Calculated properties

OH on pristine freestanding graphene, molecular adsorption, coverage 0.77 nm⁻²; r2SCAN+rVV10; shortest O(adsorbate)-C(surface) bond length 1.49 Å; largest change in oxygen-hydrogen bond length on adsorption -0.007 Å
H3PO4 + GeH3(OH) → H2O + P(O)(OH)2(OGeH3) (in water), 1 M undissociated species in pure water, implicit solvent only; ωB97M-V/SMD//B3LYP-D4 (remark: checked against only a few measurements); G(products) − G(reactants) at 25 °C -12.5 kJ/mol; reaction electronic energy -28.0 kJ/mol
bare TiN(100) facet, reaction SiMe2(NMe2)2 → SiMe2(NMe2)* + NMe2* (dissociative adsorption), slab model with a 1.16 nm² lateral cell; r2SCAN+rVV10 (remark: crowded by its periodic images); R(Si-N) in the transition-state geometry, bond broken 2.31 Å; lower bound on the imaginary mode frequency at the first-order saddle point 81 cm^-1
the reaction Al(C2H5)2(Cp)* → Al(C2H5)(Cp)* + C2H5* on Al/Rh-terminated RhAl(110); optB88-vdW//rev-vdW-DF2 (remark: this method puts whole depositions too far uphill); ΔrE for separately adsorbed species -0.16 eV
InCp adsorbed on bare bixbyite In2O3(111), molecular adsorption, coverage 0.56 nm⁻²; r2SCAN+rVV10 (remark: partly dissociated, with a bond stretched by over 18%; electrons probably enter the slab's conduction band, so it's sensitive to the cell and method; a lower structure may have been missed); minimum In–In bond length, adsorbate to surface 2.81 Å; shortest In(adsorbate)-O(surface) bond length 2.15 Å; largest change in indium-carbon bond length on adsorption 0.682 Å; largest adsorption-induced change in C-C bond length 0.048 Å
diamond cubic Si [Fd-3m], B on Si's site next to Se on Si's site, charge +1, C3v symmetry, atom: the defect's B, with 3 Si and 1 Se as neighbours; r2SCAN meta-GGA; highest local vibrational mode (LVM) frequency with only this atom allowed to move 606 cm^-1; Einstein wavenumber along the intermediate principal axis (all other atoms fixed) 602 cm^-1; Einstein wavenumber along the softest principal axis (all other atoms fixed) 263 cm^-1
HfO2, polar orthorhombic phase (Pca21), εxx = εyy = 0% referred to the polar phase's (101) plane, this phase's own lowest-energy orientation; r2SCAN+rVV10 (remark: not checked against measurements); ΔE relative to the polar Pca2_1 film 0.0 meV per formula unit
porous low-k organosilicate glass (SiCOH) with two methyl groups per three Si atoms (simulated as Si27C18O45H54), reaction Si-O + H2 → Si-H + H-O of one molecule with one Si-O bond, one typical bond, r = 1.63 Å, θ(Si–O–Si) = 133°, nearest neighbors of attacked Si: 3 O and 1 C, of leaving O: 2 Si; transition-state theory on r2SCAN+rVV10 (remark: not checked against measurements; the glass is a bond-switching model; no tunnelling or back reaction); common logarithm of the preexponential factor A in s⁻¹ (T = 900 °C, zero-point contribution included) 9.9
the gas-phase reaction CH3CHNH → CH3CN + H2; CCSD(T)//PBE0-D3(BJ) (remark: the same calculation in ωB97M-V missed its lab check on main-group barriers); activation enthalpy at 298 K (one step) 388.1 kJ/mol
adsorbed SiCl4 on the Mo–Si-terminated t-MoSi2(110) surface (t = tetragonal); rev-vdW-DF2 (remark: this method missed its lab check); E_ads (negative if bound) -1.82 eV; E_f [HCl(g)/SiH4(g)/H2(g) reference] -4.98 eV
amorphous 1:2:1 indium-gallium-zinc oxide, O atom (bonded to 1 Ga and 2 Zn; 2.76 Å from the defect) at interstitial H (charge -1; as a hydroxyl; nearest metals Zn at 2.3 Å, Ga at 2.4 Å, Zn at 2.9 Å, In at 2.9 Å and Ga at 3.0 Å); LAK on r2SCAN geometries (remark: such values missed their lab check; a learned potential made the glass; metals trap two of the electrons, and in HSE06 such forms are almost never as stable as charge +1; includes a lasting rearrangement of the glass); ¹⁷O quadrupole coupling C_Q (eQV_zz/h) 4.10 MHz
Al(CH3)2F* → Al(CH3)F* + CH3* on Al/Ir-terminated IrAl(110); harmonic transition-state theory on r2SCAN+rVV10//rev-vdW-DF2 (remark: the same calculation in rev-vdW-DF2 missed its lab check on barriers); log₁₀ of the forward rate constant kf (s⁻¹) at 200 °C 11.8; log₁₀ of the forward rate constant kf (s⁻¹) at 300 °C 12.1; log₁₀ of the forward rate constant kf (s⁻¹) at 400 °C 12.3; log10 of the reverse rate constant in s⁻¹ at 300 °C, per site at unit coverages 9.6; log10 of the probability of reaction per surface impingement from the gas at 300 °C 0.0
alpha-gallium(III) nitride, fluorine–vacancy complex (F_N–V_Ga), total magnetization (μB): 2 for q = +1, 1 for q = 0; HSE06 hybrid DFT (remark: the spin is unsure); configuration-coordinate difference ΔQ between the q = +1 and q = 0 equilibrium geometries 1.76 amu^½ Å; ΔR_max between charge states +1 and 0 0.13 Å
short-circuited Ir/o-HfO2/Ir heterostructure (polar Pca2_1 phase, all layers (111)-oriented), film: 6 cation layers, single domain, electrodes: FCC Ir strained to film, interfaces: abrupt, polarization reference: cubic fluorite; LDA on r2SCAN+rVV10 geometries (remark: not checked against measurements); E⊥ in the film (normal to the film plane, negative if opposing P) 0.9 MV/cm
reaction Rh(cod)(Cp)* + O* → Rh(cyclo[CCHCHCHCH])(cod)* + OH* on Rh(111) precovered with 7.6 O per nm², 1.57 nm² cell, cod: 1,5-cyclooctadiene; harmonic transition-state theory on RPBE//rev-vdW-DF2 (remark: the layer rearranges into a higher form than its reference, and a lower one may exist; the search may have missed a lower arrangement of the layer; may be too fast, as any rise to the separated fragments isn't counted); log10(kf/s⁻¹) at 200 °C, per site at unit coverages 5.1; log10(kf/s⁻¹) at 300 °C, per site at unit coverages 6.4; log10(kf/s⁻¹) at 400 °C, per site at unit coverages 7.4
gaseous CuCl(py), name: chloro(pyridine)copper; ωB97X-D3(BJ); Hirshfeld charge of the copper atom 0.25 e; Hirshfeld charge of the chlorine atom -0.48 e; Hirshfeld charge on the pyridine ligand 0.23 e
tetragonal P42/nmc phase of ZrO2 with Sn on 6.25% of the cation sublattice and charge-uncompensated vacancies on 1.56% of the O sublattice, zero stress, one Zr30Sn2O63 special quasirandom structure (SQS); r2SCAN+rVV10; Sn effective coordination number 4.9; mean interatomic distance from Sn to its bonded neighbors 2.118 Å; Zr effective coordination number 6.5; mean interatomic distance from Zr to its bonded neighbors 2.146 Å; O effective coordination number 3.2; mean interatomic distance from O to its bonded neighbors 2.145 Å
single water molecule incorporated molecularly or as two hydroxyl groups in amorphous InGaZnO4 with a low density of 4.75 g cm⁻³; HSE06 hybrid DFT (remark: a learned potential made the glass; not checked against measurements, and a related check on crystals missed); standard deviation over sites beside voids of the energy as two hydroxyls less that as the whole molecule 0.28 eV
sphalerite zinc(II) selenide, tungsten-for-zinc substitution (W_Zn); DD-RSH-CAM; ZPL position for electron capture by a center of charge +2 1.73 eV; lattice relaxation energy for electron capture by the +2 charge state 0.40 eV; average phonon energy for electron capture in charge state +2 22 meV; Huang–Rhys factor (lower bound) for electron capture in the +2 charge state 18.0; classical barrier for electron capture by multiphonon emission at a center of charge +2 1.10 eV; PL peak position for radiative electron capture by the +2 charge state 1.33 eV
As_Si in NiSi2(111) (Si-terminated, top-plane site); r2SCAN+rVV10 on rescaled rev-vdW-DF2 geometries (remark: the same calculation in rev-vdW-DF2 missed its lab check on pure metals); E_form(As_Si) with respect to AsH3(g) − 3/2 H2(g) and solid Si -0.94 eV; E_segr from a like site at 4.6 Å depth to this site (negative if exothermic) -1.38 eV
theta-aluminium oxide [C2/m, #12], hydrogen–hydrogen complex (H_i–H_i), Cs geometry, charge q = 0; r2SCAN meta-GGA; H–H bond length at the defect 0.734 Å; net integrated spin magnetization 0 μB
unsupported 2-cation-layer ZrO2 (001) slab cleaved from the monoclinic P21/c phase, H2O adsorbed on both faces, 2 per 27 Å² on each; r2SCAN+rVV10 (remark: not checked against measurements); interlayer spacing between cation layers 1 and 2 (numbered from the surface, averaged over both faces) 2.661 Å
reaction 11/4 IrSi(s) + IrF6(g) → 5/4 Ir3Si(s) + 3/2 SiF4(g); rev-vdW-DF2 (remark: this method missed its lab check, putting depositions too far uphill); reaction energy (electronic) -11.57 eV; free energy change of the reaction at 200 °C, 1 bar of each gas -11.83 eV; free energy change of the reaction at 300 °C, 1 bar of each gas -11.89 eV; free energy change of the reaction at 400 °C, 1 bar of each gas -11.94 eV
Al2O3 on (110) In0.5Ga0.5As, model's only Al atom bonded to three O and one As in the amorphous Al2O3 in a stack; PBEsol on HSE06 geometries (remark: atoms' shifts narrowly missed their lab check; one small model of the interface; the alloy is an ordered stand-in; the frozen core made Al's shifts 12% off in test molecules); initial-state Al 2p core-level shift relative to the mean line inside amorphous Al2O3 -0.65 eV
an O vacancy near the interface of amorphous SiO2 on amorphous InGaZnO4, 0.1 Å into the amorphous SiO2 from interface 2, total charge +2, reaction: H in the O vacancy + H on a nearby anion → the vacancy + H2; r2SCAN meta-GGA (remark: one path at one site in one model; a doubtful saddle; no saddle lies above both ends; not checked against measurements); forward barrier height 1.86 eV; barrier height for the reverse reaction 0.00 eV
surface reaction Al(CH3)3(ads) + RuF5(ads) → Al(CH3)3F(ads) + RuF4(ads) on Ru(0001); rev-vdW-DF2 (remark: this method puts whole depositions too far uphill; a bond is so stretched that an adsorbate may be little more than its pieces; a pose with a barely broken bond is lower); ΔrE for separately adsorbed species -1.82 eV
β-Si3N4(0001) with 6.0 OH and 6.0 NH per nm², etch step (*N)2(*NH)Si(OH) + HCl(g) → (*N)(*NH)SiCl(OH) + *NH (HCl breaking the Si-N back bond (to *N)), 1.50 nm² cell; RPBE//r2SCAN+rVV10 (remark: r2SCAN+rVV10 missed its lab check on barriers; the surface is metastable, as it has a lower form); E_act (adsorbed reactants → TS) 3.66 eV; TS energy relative to isolated reactants 3.65 eV; activation barrier in the backward direction from an intermediate 2.98 eV
antipolar Pbca phase of Hf0.5Zr0.5O2 with 37.5% Ti substitution on the cation sublattice, zero stress, one Ti12Hf10Zr10O64 special quasirandom structure (SQS); r2SCAN+rVV10; O effective coordination number 3.3; mean interatomic distance from O to its bonded neighbors 2.081 Å
amorphous 10:1:1 indium-gallium-zinc oxide, O atom (bonded to 3 In and 1 Zn; 3.06 Å from the defect) at interstitial H (charge -1; as H on metal; nearest metals In at 1.7 Å, In at 2.2 Å, Zn at 2.3 Å, Zn at 3.4 Å and In at 3.5 Å); r2SCAN meta-GGA (remark: not checked against measurements; a learned potential made the glass; usually not the lowest form at this charge; includes a lasting rearrangement of the glass; without the cell's charged background, about 0.2 eV higher per unit of positive charge; with the core hole its sign may differ); ΔEB(O 1s, initial state) with respect to the pristine-film O average -0.34 eV; O 1s BE shift (initial state only, same atom, defective minus pristine) 0.17 eV
gas-phase dissociative attachment (e + WCl4(OH) → OH⁻ + WCl4); PBE0-D3(BJ)//ωB97X-D3(BJ) (remark: not checked against measurements); thermochemical threshold at 0 K 1.88 eV
HfZrO4 [Pc], Fe on Hf's site, polar orthorhombic phase, Hf and Zr in alternate (001) planes, charge -1, spin 5/2, about C1 symmetry, nucleus: Hf with 7 O at 2.03 to 2.30 Å, 3.71 Å from the atom with the most spin; HSE06 hybrid DFT (remark: hardly checked against measurements for such a metal; the isotropic part lacks core polarization); isotropic hyperfine coupling constant of ¹⁷⁷Hf 1.43 MHz; b(¹⁷⁷Hf) in A∥ = a + 2b 0.21 MHz
ruthenium monoaluminide (RuAl) [Pm-3m, #221], antimony-for-aluminum substitution (Sb_Al); PBEsol + defect scattering theory (remark: not checked against measurements); residual resistivity per atomic percent in the dilute limit 0.417 μΩ cm per at.%